Within DD-RSH-CAM, a platinum interstitial in stibnite Sb2S3 (remark: a further charge may be stable; a lower state may be missing; this method missed its lab check) is found to have a maximum stable charge state, q_max of 4 e and a minimum stable charge state of -2 e.
An ordered monolayer of the carboxylic acid C12H22O2 (R-COOH → RCOO* + H*, R = undec-10-enyl, H* on a surface anion) on bare monoclinic ZrO2(-111) was studied in BEEF-vdW on rev-vdW-DF2 geometries (remark: this kind of calculation missed its lab check), where its grafting density σ with the lower energy per molecule (tested at 2.25 and 4.51) equals 2.25 molecules/nm².